single Al adatom at a B-type step on Al(111) with Si in every other edge site by transition-state theory on RPBE with r2SCAN+rVV10's prefactor (remark: the same calculation in r2SCAN+rVV10 missed its lab check on barriers; a lower route may have been missed; the added element's arrangement is assumed) => rate per path of hopping on the terrace (25 °C) 8.3e+10 s⁻¹, rate per path of hopping on the terrace (100 °C) 1.8e+11 s⁻¹
isolated Ta adatom at the B-type step (triangular microfacet) on Cu(111) by transition-state theory on RPBE with r2SCAN+rVV10's prefactor (remark: the same calculation in r2SCAN+rVV10 missed its lab check on barriers; the adatom is metastable, as it's lower once it enters or rearranges the surface; functionals disagree on its spin; only a scale, as the barrier is under 3 kT) => rate per path of hopping on the terrace (25 °C) 8.7e+10 s⁻¹, rate per path of hopping on the terrace (100 °C) 1.6e+11 s⁻¹, rate per path of hopping on the terrace (250 °C) 3e+11 s⁻¹, rate per path of hopping on the terrace (400 °C) 4.3e+11 s⁻¹
single Ta adatom at a square-microfacet (A-type) step on the Co(0001) surface by transition-state theory on RPBE (remark: the same calculation in r2SCAN+rVV10 missed its lab check on barriers) => rate per path of hopping on the terrace (25 °C) 1.1e+08 s⁻¹, rate per path of hopping on the terrace (100 °C) 7.8e+08 s⁻¹, rate per path of hopping on the terrace (250 °C) 7.5e+09 s⁻¹, rate per path of hopping on the terrace (400 °C) 2.6e+10 s⁻¹
single Cu adatom at a square-microfacet (A-type) step on the Rh(111) surface by transition-state theory on PBEsol (remark: the same calculation in r2SCAN+rVV10 missed its lab check on barriers; only a scale, as the barrier is under 3 kT) => rate per path of hopping on the terrace (250 °C) 1.4e+11 s⁻¹, rate per path of hopping on the terrace (400 °C) 2.6e+11 s⁻¹
single Ir adatom at an Ag-substituted A-type step of Ir(111), with every second edge atom replaced by Ag by transition-state theory on r2SCAN+rVV10 (remark: this method missed its lab check on barriers; the adatom is metastable, as it's lower once it enters or rearranges the surface; the added element's arrangement is assumed) => rate per path of hopping on the terrace (25 °C) 580 s⁻¹, rate per path of hopping on the terrace (100 °C) 53000 s⁻¹, rate per path of hopping on the terrace (250 °C) 8.9e+06 s⁻¹, rate per path of hopping on the terrace (400 °C) 1.5e+08 s⁻¹
a single Mo adatom at a close-packed step, with Cu in every second site of its edge, of Mo(110) by transition-state theory on r2SCAN+rVV10 (remark: this method missed its lab check on barriers; the adatom is metastable, as it's lower once it enters or rearranges the surface; the slab's magnetism may be an artefact; the added element's arrangement is assumed) => rate per path of hopping on the terrace (25 °C) 37 s⁻¹, rate per path of hopping on the terrace (100 °C) 5400 s⁻¹, rate per path of hopping on the terrace (250 °C) 1.5e+06 s⁻¹, rate per path of hopping on the terrace (400 °C) 3.5e+07 s⁻¹
a single Ru adatom at an A step (with a square microfacet), with Sb in every third site of its edge, of Ru(0001) by transition-state theory on PBEsol (remark: the same calculation in r2SCAN+rVV10 missed its lab check on barriers; the adatom is metastable, as it's lower once it enters or rearranges the surface; functionals disagree on its spin; the added element's arrangement is assumed) => rate per path of hopping on the terrace (25 °C) 0.68 s⁻¹, rate per path of hopping on the terrace (100 °C) 240 s⁻¹, rate per path of hopping on the terrace (250 °C) 190000 s⁻¹, rate per path of hopping on the terrace (400 °C) 7.8e+06 s⁻¹